We ran harmonic transition-state theory on rev-vdW-DF2 on the elementary step CH3C(CH3)NCCH2* → CH3CCH3* + CH2CN* over (Ni,Si)-terminated NiSi(010) indexed with b < a < c (remark: this method missed its lab check on barriers) and found that its log10 of the forward rate constant in s⁻¹ at 200 °C is 1.5, its log10 of the forward rate constant in s⁻¹ at 300 °C is 3.7, its log10 of the forward rate constant in s⁻¹ at 400 °C is 5.2 and its log10 of the backward rate constant in site⁻¹ s⁻¹ at 300 °C and unit coverages is 1.3.

When the reaction CH3CH(CH3)OH* → CH3C(CH3)OH* + H* on Rh(111) precovered with 6.0 Cl per nm² (1.01 nm² cell) is calculated with harmonic transition-state theory on RPBE//rev-vdW-DF2 (remark: the barrier may be too high, as the path starts above the reactants' lowest state; the barrier may be too low, as DFT didn't follow the whole path; may be too fast, as any rise to the separated fragments isn't counted; the reactant is unbound in this method, so this means little), the log10 of the forward rate constant in s⁻¹ at 200 °C is 2.1, the log10 of the forward rate constant in s⁻¹ at 300 °C is 3.9 and the log10 of the forward rate constant in s⁻¹ at 400 °C is 5.2.

We ran harmonic transition-state theory on rev-vdW-DF2 on the reaction Si2H6* → SiH3SiH2* + H* on Ru/Si-terminated CsCl-type RuSi(110) precovered with 13.4 O per nm² (0.97 nm² cell) (remark: this method missed its lab check on clean surfaces' barriers; the surface itself rearranges; it may split as it lands; the layer has a lower arrangement that the search missed; the saddle has no imaginary mode on a rigid slab; may include a further rebuilding of the surface; DFT didn't follow the whole path) and found that its log10 of the forward rate constant in s⁻¹ at 200 °C is 7.8, its log10 of the forward rate constant in s⁻¹ at 300 °C is 8.3 and its log10 of the forward rate constant in s⁻¹ at 400 °C is 8.7.

When the reaction MoOCl4* + SiI3* → MoOCl3* + SiClI3* on Mo/Si-terminated tetragonal MoSi2(110) is calculated with harmonic transition-state theory on optB88-vdW//rev-vdW-DF2 (remark: the same calculation in rev-vdW-DF2 missed its lab check on barriers; close to its periodic image, so may depend on the cell's size), the log10 of the forward rate constant in s⁻¹ at 200 °C, per site at unit coverages is 1.9, the log10 of the forward rate constant in s⁻¹ at 300 °C, per site at unit coverages is 3.6, the log10 of the forward rate constant in s⁻¹ at 400 °C, per site at unit coverages is 4.8 and the log10 of the backward rate constant in site⁻¹ s⁻¹ at 300 °C and unit coverages is 1.5.

We ran harmonic transition-state theory on optB88-vdW//rev-vdW-DF2 on CHCHCH(ads) → C2H2(ads) + CH(ads) on η2-phase CuAl(001), Al/Cu-terminated, Miller indices referred to axes b < c < a (remark: the same calculation in rev-vdW-DF2 missed its lab check on barriers; the surface itself rearranges) and found that its log10 of the forward rate constant in s⁻¹ at 200 °C is -9.2, its log10 of the forward rate constant in s⁻¹ at 300 °C is -5.3, its log10 of the forward rate constant in s⁻¹ at 400 °C is -2.6 and its log10 of the backward rate constant in site⁻¹ s⁻¹ at 300 °C and unit coverages is -1.6.

When the reaction Ir(MeCp)(cod)* → Ir(cyclo[C(CH2)CHCHCHCH])(cod)* + H* on Ir(111) precovered with 5.6 CO per nm² (1.61 nm² cell, cod: 1,5-cyclooctadiene) is calculated with harmonic transition-state theory on optB88-vdW//rev-vdW-DF2 (remark: the same calculation in rev-vdW-DF2 missed its lab check on clean surfaces' barriers; may be too fast, as any rise to the separated fragments isn't counted), the log10 of the forward rate constant in s⁻¹ at 200 °C is 4.9, the log10 of the forward rate constant in s⁻¹ at 300 °C is 6.3 and the log10 of the forward rate constant in s⁻¹ at 400 °C is 7.3.

When the reaction Zr(N(CH3)2)4* + H* → Zr(N(CH3)2)3* + HN(CH3)2* on Al-terminated D023-ZrAl3(110) is calculated with harmonic transition-state theory on rev-vdW-DF2 (remark: this method missed its lab check on barriers), the log10 of the forward rate constant in s⁻¹ at 200 °C, per site at unit coverages is 0.7, the log10 of the forward rate constant in s⁻¹ at 300 °C, per site at unit coverages is 2.9, the log10 of the forward rate constant in s⁻¹ at 400 °C, per site at unit coverages is 4.5 and the log10 of the backward rate constant in site⁻¹ s⁻¹ at 300 °C and unit coverages is -1.5.

When the reaction HCOOH* → HCOO* + H* on Mo(110) precovered with 1.7 C6H6 per nm² (1.75 nm² cell) is calculated with harmonic transition-state theory on rev-vdW-DF2 (remark: this method missed its lab check on clean surfaces' barriers), the log10 of the forward rate constant in s⁻¹ at 200 °C is 9.4, the log10 of the forward rate constant in s⁻¹ at 300 °C is 10.0, the log10 of the forward rate constant in s⁻¹ at 400 °C is 10.5 and the log10 of the backward rate constant in site⁻¹ s⁻¹ at 300 °C and unit coverages is -1.4.

We ran harmonic transition-state theory on r²SCAN+rVV10//rev-vdW-DF2 on the reaction Ru(C6H6)(tmm)* → Ru(C6H6)* + tmm* on Ru(0001) precovered with 7.5 NH per nm² (1.59 nm² cell, tmm: trimethylenemethane) (remark: the same calculation in rev-vdW-DF2 missed its lab check on clean surfaces' barriers; the layer has a lower arrangement that the search missed; the barrier may be too high, as the path starts above the reactants' lowest state; may be too fast, as any rise to the separated fragments isn't counted) and found that its log10 of the forward rate constant in s⁻¹ at 200 °C is -9.8, its log10 of the forward rate constant in s⁻¹ at 300 °C is -6.0, its log10 of the forward rate constant in s⁻¹ at 400 °C is -3.4 and its log10 of the unblocked reaction probability per gas-surface encounter at 300 °C (no blocking by the layer) is -11.3.

When the reaction CH3NC(CH3)NC* → CH2NC(CH3)NC* + H* on Co(0001) is calculated with harmonic transition-state theory on r²SCAN+rVV10//rev-vdW-DF2 (remark: the same calculation in rev-vdW-DF2 missed its lab check on barriers), the log10 of the forward rate constant in s⁻¹ at 200 °C is 5.4, the log10 of the forward rate constant in s⁻¹ at 300 °C is 6.6, the log10 of the forward rate constant in s⁻¹ at 400 °C is 7.5 and the log10 of the backward rate constant in site⁻¹ s⁻¹ at 300 °C and unit coverages is 4.3.

When the elementary step cyclo[CH(SiH3)CHCHCHCH]* → C5H5* + SiH3* on Si-terminated ZrSi2(021) (axes c < a < b) is calculated with harmonic transition-state theory on RPBE//rev-vdW-DF2, the log10 of the forward rate constant in s⁻¹ at 200 °C is 4.2, the log10 of the forward rate constant in s⁻¹ at 300 °C is 5.6, the log10 of the forward rate constant in s⁻¹ at 400 °C is 6.7, the log10 of the backward rate constant in site⁻¹ s⁻¹ at 300 °C and unit coverages is -1.3 and the log10 of the reactive uptake coefficient per gas-surface collision at T = 300 °C is -12.7.

We ran harmonic transition-state theory on optB88-vdW//rev-vdW-DF2 on the reaction Al(Me-amd)I* → AlI* + Me-amd* on Al/Cu-terminated θ-CuAl2(101) (Me-amd: N,N'-dimethylacetamidinate) (remark: the same calculation in rev-vdW-DF2 missed its lab check on barriers) and found that its log10 of the forward rate constant in s⁻¹ at 200 °C is 3.7, its log10 of the forward rate constant in s⁻¹ at 300 °C is 5.1, its log10 of the forward rate constant in s⁻¹ at 400 °C is 6.1 and its log10 of the backward rate constant in site⁻¹ s⁻¹ at 300 °C and unit coverages is 8.7.

When the reaction Ni(CH2CHCH2)(Cp)* → Ni(CH2CHCH2)* + (Cp)* on Ni-terminated δ-Ni2Si(100) (axes b < a < c) precovered with 3.8 Cl per nm² (1.05 nm² of surface per periodic cell) is calculated with harmonic transition-state theory on rev-vdW-DF2 (remark: this method missed its lab check on clean surfaces' barriers; the layer rearranges into a higher form than its reference, and a lower one may exist; close to its periodic image, so may depend on the cell's size; DFT didn't follow the whole path; may be too fast, as any rise to the separated fragments isn't counted), the log10 of the forward rate constant in s⁻¹ at 200 °C is 8.0, the log10 of the forward rate constant in s⁻¹ at 300 °C is 8.9, the log10 of the forward rate constant in s⁻¹ at 400 °C is 9.6 and the log10 of the unblocked reaction probability per gas-surface encounter at 300 °C (no blocking by the layer) is 0.0.

When the reaction SiH3CH3* → CH3* + SiH3* on Si-terminated TaSi2(10-12) precovered with 7.9 Br per nm² (1.53 nm² cell) is calculated with harmonic transition-state theory on r²SCAN+rVV10//rev-vdW-DF2 (remark: the same calculation in rev-vdW-DF2 missed its lab check on clean surfaces' barriers; the surface itself rearranges; an adsorbed state may be short-lived; the layer has a lower arrangement that the search missed; the layer rearranges into a higher form than its reference, and a lower one may exist; may include a further rebuilding of the surface), the log10 of the forward rate constant in s⁻¹ at 200 °C is -33.9, the log10 of the forward rate constant in s⁻¹ at 300 °C is -26.1, the log10 of the forward rate constant in s⁻¹ at 400 °C is -20.7 and the log10 of the backward rate constant in site⁻¹ s⁻¹ at 300 °C and unit coverages is -7.4.

We ran harmonic transition-state theory on rev-vdW-DF2 on the reaction CH3CH2CHC* → CH3CHCHC* + H* on Si-terminated HfSi(210) (axes b < c < a) (remark: this method missed its lab check on barriers) and found that its log10 of the forward rate constant in s⁻¹ at 200 °C is 8.5, its log10 of the forward rate constant in s⁻¹ at 300 °C is 9.2, its log10 of the forward rate constant in s⁻¹ at 400 °C is 9.8 and its log10 of the backward rate constant in site⁻¹ s⁻¹ at 300 °C and unit coverages is 8.5.

We ran harmonic transition-state theory on RPBE//rev-vdW-DF2 on the reaction Si2H6* → SiH3SiH2* + H* on Si-terminated tetragonal WSi2(112) precovered with 9.6 Si per nm² (1.24 nm² cell) (remark: the surface itself rearranges; the reactant is unbound in this method, so this means little) and found that its log10 of the forward rate constant in s⁻¹ at 200 °C is 9.9, its log10 of the forward rate constant in s⁻¹ at 300 °C is 10.2 and its log10 of the forward rate constant in s⁻¹ at 400 °C is 10.4.

When the reaction HfCp2(NH)* + H* → HfCp(NH)* + CpH* on Hf/N-terminated HfN(100) is calculated with harmonic transition-state theory on optB88-vdW//rev-vdW-DF2 (remark: the same calculation in rev-vdW-DF2 missed its lab check on barriers; an adsorbate's ring lies on the surface, and has nearly left its metal; the saddle is only one stage's, and another may be higher; the barrier may be far too high, as the path may not begin at the reactant's lowest pose; DFT didn't follow the whole path), the log10 of the forward rate constant in s⁻¹ at 200 °C, per site at unit coverages is -8.4, the log10 of the forward rate constant in s⁻¹ at 300 °C, per site at unit coverages is -4.7 and the log10 of the forward rate constant in s⁻¹ at 400 °C, per site at unit coverages is -2.1.

When the reaction SiHCl* → SiCl* + H* on Si/Ti-terminated C54-TiSi2(131) (axes a < b < c) is calculated with harmonic transition-state theory on r²SCAN+rVV10//rev-vdW-DF2 (remark: the same calculation in rev-vdW-DF2 missed its lab check on barriers; further bonds break past the saddle), the log10 of the forward rate constant in s⁻¹ at 200 °C is 8.3, the log10 of the forward rate constant in s⁻¹ at 300 °C is 9.2, the log10 of the forward rate constant in s⁻¹ at 400 °C is 9.8 and the log10 of the backward rate constant in site⁻¹ s⁻¹ at 300 °C and unit coverages is 12.0.

We ran harmonic transition-state theory on rev-vdW-DF2 on iPr-amd ligand loss from adsorbed Al(iPr-amd)(C2H5), giving Al(C2H5)* + iPr-amd* on Al-terminated NiAl(100) (iPr-amd: N,N'-diisopropylacetamidinate) (remark: this method missed its lab check on barriers; DFT didn't follow the whole path) and found that its log10 of the forward rate constant in s⁻¹ at 200 °C is 3.8, its log10 of the forward rate constant in s⁻¹ at 300 °C is 5.5, its log10 of the forward rate constant in s⁻¹ at 400 °C is 6.7 and its log10 of the backward rate constant in site⁻¹ s⁻¹ at 300 °C and unit coverages is -0.4.

We ran harmonic transition-state theory on r²SCAN+rVV10//rev-vdW-DF2 on the reaction CH3NHCH* → CH3NHC* + H* on Co/Si-terminated CoSi2(110) (remark: the same calculation in rev-vdW-DF2 missed its lab check on barriers) and found that its log10 of the forward rate constant in s⁻¹ at 200 °C is 4.9, its log10 of the forward rate constant in s⁻¹ at 300 °C is 6.5, its log10 of the forward rate constant in s⁻¹ at 400 °C is 7.6 and its log10 of the backward rate constant in site⁻¹ s⁻¹ at 300 °C and unit coverages is 8.3.

When CH3CO* → CH2CO* + H* on Pt(111) is calculated with harmonic transition-state theory on optB88-vdW//rev-vdW-DF2 (remark: the same calculation in rev-vdW-DF2 missed its lab check on barriers), the log10 of the forward rate constant in s⁻¹ at 200 °C is 3.3, the log10 of the forward rate constant in s⁻¹ at 300 °C is 5.0, the log10 of the forward rate constant in s⁻¹ at 400 °C is 6.3 and the log10 of the backward rate constant in site⁻¹ s⁻¹ at 300 °C and unit coverages is 4.8.

When the reaction Ni(EtCp)2* → Ni(cyclo[C(CHCH3)CHCHCHCH])(EtCp)* + H* on Al-terminated Ni2Al3(10-11) is calculated with harmonic transition-state theory on optB88-vdW//rev-vdW-DF2 (remark: the same calculation in rev-vdW-DF2 missed its lab check on barriers), the log10 of the forward rate constant in s⁻¹ at 200 °C is 3.3, the log10 of the forward rate constant in s⁻¹ at 300 °C is 5.1, the log10 of the forward rate constant in s⁻¹ at 400 °C is 6.3, the log10 of the backward rate constant in site⁻¹ s⁻¹ at 300 °C and unit coverages is -20.6 and the log10 of the reactive uptake coefficient per gas-surface collision at T = 300 °C is 0.0.

We ran harmonic transition-state theory on RPBE//rev-vdW-DF2 on CH3C(C)CH* → CH3CC* + CH* on Al/Ru-terminated RuAl(110) and found that its log10 of the forward rate constant in s⁻¹ at 200 °C is 4.8, its log10 of the forward rate constant in s⁻¹ at 300 °C is 6.3, its log10 of the forward rate constant in s⁻¹ at 400 °C is 7.3 and its log10 of the backward rate constant in site⁻¹ s⁻¹ at 300 °C and unit coverages is 3.3.

We ran harmonic transition-state theory on optB88-vdW//rev-vdW-DF2 on the reaction SiH3CH3* → CH3* + SiH3* on Si-terminated PtSi(011) (axes b < a < c) precovered with 17.7 Pt per nm² (1.58 nm² cell) (remark: the same calculation in rev-vdW-DF2 missed its lab check on clean surfaces' barriers; an adsorbed state may be short-lived; it may split as it lands; only an estimate, as no saddle converged) and found that its log10 of the forward rate constant in s⁻¹ at 200 °C is 3.5, its log10 of the forward rate constant in s⁻¹ at 300 °C is 4.8 and its log10 of the forward rate constant in s⁻¹ at 400 °C is 5.7.